Calculated properties

According to DFT (r2SCAN), UAu2Sn (#139) has a color coordinate L* of 84, an a* value of 0.00, a b* of 13 and a C* (CIELAB color) of 13.
According to DFT (r2SCAN), Sm3(BO3)S3 (P-1) has a Sm 5d orbital occupancy per atom of 1.6, a normalized first moment of the occupied Sm 5d projected density of states about the VBM of -3.50 eV, a B 2p orbital occupancy per atom of 1.0, a normalized first moment of the occupied B 2p projected density of states about the VBM of -6.13 eV, an O 2p orbital occupancy per atom of 4.9 and a normalized first moment of the occupied O 2p projected density of states about the VBM of -4.43 eV.
According to r²SCAN+rVV10, Tl3U3PuTe8 (#166) has a theoretical energy gap for the semiconducting spin direction of 1.76 eV.
According to r²SCAN+U, Li2InVF6 (#1) has an E_f of -2.88 eV per atom.
At the r²SCAN+rVV10 level, Cs3Na2TiP3 (Cmce) shows an average volume per atom of 29.9 Å^3/atom.
At the r²SCAN+rVV10 level, Ba8As5Te (I-4) (remark: metallic, and in good metals electrons carry most of the heat) shows a bulk/shear modulus ratio of 1.90, a longitudinal sound velocity of 3.30 km s⁻¹, a shear sound velocity of 1.83 km s⁻¹, an average sound velocity of 2.04 km s⁻¹, a characteristic Debye temperature Θ of 185 K and a κph,min of 0.36 W/m·K.
According to DFT (r2SCAN), YNi4Zn (#65) has a color coordinate L* of 83, an a* value of -2, a b* of 5 and a C* (CIELAB color) of 5.
According to DFT (r2SCAN), Sc9Ga3O2 (#164) has a zz component of the O electric-field-gradient tensor in its principal axis system of -0.04 ×10²¹ V/m².